DFT results

- monoclinic PdNi5 in C2/m: MACE-MPA-0 (machine-learned potential) (remark: without LO-TO splitting) top zone-centre optical mode 267 cm⁻¹
- HfTiN2 in P-6m2: LDA (remark: without LO-TO splitting) top zone-centre optical mode 709 cm⁻¹
- monoclinic Ni2Cu5 in C2/m: PET-OMat-S (machine-learned potential) (remark: without LO-TO splitting) top zone-centre optical mode 266 cm⁻¹
- Ta4NbC5 in C2/m: PET-OMAD-S (machine-learned potential) (remark: without LO-TO splitting) top zone-centre optical mode 671 cm⁻¹
- monoclinic Bi3SbSeTe5 in Pm: PET-OMat-S+D3(BJ) (machine-learned potential) (remark: without LO-TO splitting) top zone-centre optical mode 157 cm⁻¹
- monoclinic Sc3AlIn2N6 in C2/m: MACE-MPA-0 (machine-learned potential) (remark: without LO-TO splitting) top zone-centre optical mode 558 cm⁻¹
- PdNiSi2 in Pmmn: PBEsol (remark: without LO-TO splitting) top zone-centre optical mode 418 cm⁻¹
- TiNbGe2 in Cmmm: PBEsol (remark: without LO-TO splitting) top zone-centre optical mode 289 cm⁻¹